First-principles data

Formula & Case & Method & Remark & Result \\
\hline
CHOH(ads) → CH(ads) + OH(ads) on Al-terminated ZrAl3-type ZrAl$_3$(110) & - & r2SCAN+rVV10//rev-vdW-DF2 & not checked against measurements & ΔE$_{rxn}$ (species adsorbed separately) -2.55 eV \\
AlF$_3$/α-AlF$_3$(01$\bar{1}$2) with one AlF$_3$ unit added & ligand transfer F* + TiCl4 → Cl* + TiFCl3, which hands Cl to the added Al atom (originally bonded to 5 F; already with 2 Cl in place of as many F), 1.92 nm² cell & RPBE//r2SCAN+rVV10 & not checked against measurements; other bonds change too & energy of the adsorbed products relative to the separated reactants, before desorption 0.15 eV \\
surface reaction CC(O)CC(CF$_3$)O* → CCCC(CF$_3$)O* + O* over θ-CuAl$_2$(101) (Al/Cu termination) & - & rev-vdW-DF2 & not checked against measurements; the surface itself rearranges & ΔE$_{rxn}$ (species adsorbed separately) -0.75 eV \\
Ge(111), with one H on each top Ge atom & etch step (*Ge)2GeF2 + F2(g) → (*Ge)GeF3 + *GeF (F2 breaking the Ge-Ge back bond; once the site has reacted with 1 HF), 1.25 nm² cell & r2SCAN+rVV10 & not checked against measurements; a ligand bridges two atoms, which the equation doesn't show; other bonds change too & ΔE$_{rxn}$ from isolated reactants to product -4.78 eV \\